Calculated properties

| Compound | Case | Functional | Remark | Result |
|---|---|---|---|---|
| β-Si3N4(10-10) with a mixed termination of 4.5 NH2 nm⁻² and 4.5 NH nm⁻² | etch step (*N)2SiF2 + H2O(g) → (*N)SiF2(OH) + *NH (H2O breaking the Si-N back bond; once the site has reacted with 1 HF), lateral cell size: 1.32 nm² | HSE06-D3(BJ)//r2SCAN+rVV10 with a CCSD(T) cluster correction | not checked against measurements | ΔE_ads prior to reaction (< 0 when bound) -0.66 eV; ΔE (separated reactants → product) -0.34 eV |
| silanol-terminated SiO2(101) in the α-cristobalite structure, α_OH = 4.9 OH/nm² (single silanols only) | reaction O-ZnMe* + O3 → O-Zn(OOOMe)* (oxidant's insertion; following O-H* + ZnMe2 → O-ZnMe* + CH4; the grafted Zn is bonded to one O of the surface), 1.63 nm² simulation cell | r2SCAN+rVV10 | not checked against measurements; its electronic state is in doubt; the surface has already gained unpaired spins | adsorption energy of the reactant before it reacts (negative values mean binding) -0.99 eV |